Simulation summary

| Compound | Symmetry | Case | Theory | Result |
|---|---|---|---|---|
| ordered Sc0.5In0.25Al0.25N | R-3m, no. 166 | biaxially strained by -0.75% in the (0001) plane | DFT-PBEsol | frequency of the lowest Γ-point optical mode (negative values denote imaginary frequencies) 120.0 cm⁻¹; average lattice thermal conductivity at 300 K 10.65 W/(m·K); phonon thermal conductivity perpendicular to the c-axis at 300 K 12.61 W/(m·K); c-axis κ_lat at 300 K 6.740 W/(m·K); mean phonon thermal conductivity κ_ph at 300 K, excluding phonon-isotope scattering 10.66 W/(m·K) |
| AsIr2SbSe2 | P21, no. 4 | -2.25% strain applied along the [001] axis | hybrid DFT (HSE06) | calculated smallest direct gap 2.078 eV |